Fe3CuSi4 [R3]; PET-OMat-S (machine-learned potential); elastic constant C44 85.95 GPa; Poisson's ratio (Hill average) 0.276; longitudinal speed of sound in a polycrystal 7.278 km/s; transverse speed of sound in a polycrystal 4.051 km/s; elastic Debye temperature 600.3 K
tetragonal Cs2MgSe4Sn [I-42m]; PET-MAD-S 1.6 (machine-learned potential); elastic constant C44 10.22 GPa; Poisson's ratio (Hill average) 0.254; longitudinal speed of sound in a polycrystal 2.892 km/s; transverse speed of sound in a polycrystal 1.661 km/s; elastic Debye temperature 170.5 K
Ca2SiO4 [I4/mmm], at 16 GPa; PET-MAD-S 1.6 (machine-learned potential); elastic constant C44 109.2 GPa; Poisson's ratio (Hill average) 0.264; longitudinal speed of sound in a polycrystal 9.983 km/s; transverse speed of sound in a polycrystal 5.656 km/s; elastic Debye temperature 876.1 K
tetragonal ordered Mg3Ga0.5Al0.5 [P4/mmm]; SevenNet-l3i5 (machine-learned potential); elastic constant C44 7.40 GPa; Poisson's ratio (Hill average) 0.401; longitudinal speed of sound in a polycrystal 4.704 km/s; transverse speed of sound in a polycrystal 1.909 km/s; elastic Debye temperature 233.9 K
tetragonal AlMg3Pt4 [I4/mmm]; SevenNet-0 (machine-learned potential); elastic constant C44 51.47 GPa; Poisson's ratio (Hill average) 0.395; longitudinal speed of sound in a polycrystal 3.928 km/s; transverse speed of sound in a polycrystal 1.637 km/s; elastic Debye temperature 220.7 K
Mg2Hf2Ti [I4/mmm]; PET-OMat-S (machine-learned potential); elastic constant C44 56.78 GPa; Poisson's ratio (Hill average) 0.262; longitudinal speed of sound in a polycrystal 4.000 km/s; transverse speed of sound in a polycrystal 2.272 km/s; elastic Debye temperature 271.5 K
CrAu7 [P4/mmm]; PET-OMat-S (machine-learned potential); elastic constant C44 31.05 GPa; Poisson's ratio (Hill average) 0.427; longitudinal speed of sound in a polycrystal 2.931 km/s; transverse speed of sound in a polycrystal 1.048 km/s; elastic Debye temperature 136.3 K
tetragonal Au4Bi4Ca [I4/m]; PET-OMat-S (machine-learned potential); elastic constant C44 3.28 GPa; Poisson's ratio (Hill average) 0.422; longitudinal speed of sound in a polycrystal 2.109 km/s; transverse speed of sound in a polycrystal 0.775 km/s; elastic Debye temperature 86.83 K
rhombohedral C3Hf2N4Zr5 [R3m]; PET-OMat-S (machine-learned potential); elastic constant C44 159.6 GPa; Poisson's ratio (Hill average) 0.235; longitudinal speed of sound in a polycrystal 7.074 km/s; transverse speed of sound in a polycrystal 4.161 km/s; elastic Debye temperature 593.0 K
trigonal BaO6RhW [P312]; MACE-MPA-0 (machine-learned potential); elastic constant C44 25.99 GPa; Poisson's ratio (Hill average) 0.326; longitudinal speed of sound in a polycrystal 4.334 km/s; transverse speed of sound in a polycrystal 2.204 km/s; elastic Debye temperature 292.2 K
Ta2PdNi3Al2 [P3m1]; EAM (force field); elastic constant C44 26.28 GPa; Poisson's ratio (Hill average) 0.409; longitudinal speed of sound in a polycrystal 3.905 km/s; transverse speed of sound in a polycrystal 1.533 km/s; elastic Debye temperature 208.9 K
rhombohedral Co6MoNi3Ti2 [R3m]; SevenNet-l3i5 (machine-learned potential); elastic constant C44 50.78 GPa; Poisson's ratio (Hill average) 0.360; longitudinal speed of sound in a polycrystal 5.604 km/s; transverse speed of sound in a polycrystal 2.621 km/s; elastic Debye temperature 388.1 K